DFT results

## SrZrP2(10-14) surface in R-3m
r2SCAN results
work function Φ: 3.80 eV